Calculated properties

At the r²SCAN level, CsNb4O10 (#12) shows a shear modulus of 22 GPa and a Young's modulus of 55 GPa.